First-principles data

With PET-MAD-S 1.6 (machine-learned potential), we obtain for Ru3MoN2 in P3m1 a heat of formation of 0.3 eV atom⁻¹.
Calculations on CrMnO3 in Pna2_1 with PBE+U yield a heat of formation of -2.1 eV atom⁻¹.
Calculations on AlRhCu2Ni2 in Imm2 with optB88-vdW (remark: doubtful: it includes the strain energy of another functional's geometry) yield a heat of formation of -0.1 eV atom⁻¹.
With PBEsol, we obtain for MoCoIrGe in F-43m a heat of formation of -0.1 eV atom⁻¹.
With r2SCAN, we obtain for Ti2Fe2RhPdAl2 in P-4m2 (remark: doubtful: it includes the strain energy of another functional's geometry) a heat of formation of -0.6 eV atom⁻¹.
With MACE-MPA-0+D3(BJ) (machine-learned potential), we obtain for Ca2HgO2Cl2 in C2/m a heat of formation of -2.3 eV atom⁻¹.
Calculations on SrAu5 in P6/mmm with SCAN+rVV10 yield a heat of formation of -0.5 eV atom⁻¹.
With MS-B86bl, we obtain for HfZrTiO6 in I4mm (remark: doubtful: it includes the strain energy of another functional's geometry) a heat of formation of -3.1 eV atom⁻¹.